Zr5NbAu2 in No. 115; r2SCAN; electronic density of states near the Fermi level (within about 0.2 eV) 0.807 states/eV per atom